Calculated properties

[MACE-MPA-0 (machine-learned potential)] NiAl3 [R-3m], (11-20) surface, 7.2 Å film: surface energy = 1.18 J/m2
[DFT (PBEsol)] norsethite BaMgC2O6(11-20) slab [R-3m, #166], 5.0 Å slab: surface energy = 0.79 J/m2
[DFT (PBEsol)] cubic dinickel silicide (Ni2Si) [Fm-3m, #225], (110)-oriented surface, 13.2 Å slab (remark: doubtful: it includes the strain energy of another functional's geometry): surface energy = 1.82 J/m2
[optB88-vdW] monoclinic AgIn(100) slab [C2/m, #12], 9.6 Å slab (remark: doubtful: it includes the strain energy of another functional's geometry): surface energy = 0.55 J/m2
[CHGNet 0.3.0 (machine-learned potential)] face-centered cubic palladium(110) slab, 12.5 Å slab: surface energy = 1.21 J/m2 [observed: Pd (fcc, Fm-3m): mean surface energy 2.1 J/m²]
[DFT-LDA] MnZnTe2 [P-3m1], (10-10) surface, 3.6 Å film (remark: doubtful: it includes the strain energy of another functional's geometry): surface energy = 0.62 J/m2
[PET-MAD-S 1.6 (machine-learned potential)] Cd3Se2S [Imm2], (100) surface, 6.5 Å film: surface energy = 0.43 J/m2
[DFT (PBE)] cubic aluminum nitride(110) slab [F-43m, #216], 7.8 Å slab: surface energy = 2.23 J/m2
[revPBE] In3P2As [Imm2], (100) surface, 4.2 Å film (remark: doubtful: it includes the strain energy of another functional's geometry): surface energy = 0.35 J/m2
[DFT (PBE)] 15R-ZnS [R3m], (11-20) surface, 5.8 Å film: surface energy = 0.43 J/m2
[DFT (PBE)] AuNiPdSn [P3m1], (11-20) surface, 8.0 Å film (remark: doubtful: it includes the strain energy of another functional's geometry): surface energy = 0.90 J/m2
[r²SCAN+SOC] WN [P63mc], (10-10) surface, 5.0 Å film (remark: doubtful: it includes the strain energy of another functional's geometry): surface energy = 1.16 J/m2
[PET-OMAD-S (machine-learned potential)] AuIn2 [Fm-3m], (110) surface, 11.8 Å film: surface energy = 0.70 J/m2
[MACE-MPA-0 (machine-learned potential)] c-boron nitride(110) slab, 16.6 Å slab: surface energy = 2.86 J/m2
[DFT (PBE)] body-centered cubic gold(111) slab, 8.6 Å slab: surface energy = 0.88 J/m2 [observed: Au (Fm-3m): mean surface energy 1.39 J/m² (at melting point)]
[DFT (PBE)] orthorhombic Ga2Al3As5(100) slab [Imm2, #44], 8.1 Å slab: surface energy = 0.65 J/m2
[LDA+U] ZnSnPAs [Cc], (010) surface, 12.3 Å film (remark: doubtful: it includes the strain energy of another functional's geometry): surface energy = 0.81 J/m2
[MACE-MPA-0 (machine-learned potential)] orthorhombic dimolybdenum carbide(010) slab, 6.0 Å slab: surface energy = 2.92 J/m2
[PET-OMAD-S (machine-learned potential)] ZnCdO2 [P4/mmm], (110) surface, 9.0 Å film: surface energy = 0.46 J/m2
[DFT (PBE)] orthorhombic NbV(010) slab [Cmmm, #65], 18.6 Å slab: surface energy = 2.08 J/m2
[MACE-MPA-0 (machine-learned potential)] VWSi4 [Cmmm], (010) surface, 15.6 Å film: surface energy = 1.88 J/m2
[PET-MAD-S 1.6 (machine-learned potential)] rhombohedral InAlTe3(0001) slab [R-3, #148], 6.5 Å slab: surface energy = 0.08 J/m2
[MACE-MPA-0 (machine-learned potential)] monoclinic InGaAs2(100) slab [C2, #5], 21.1 Å slab: surface energy = 0.49 J/m2
[DFT-LDA] hexagonal BeTiB(11-20) slab [P-6m2, #187], 6.6 Å slab (remark: doubtful: it includes the strain energy of another functional's geometry): surface energy = 3.60 J/m2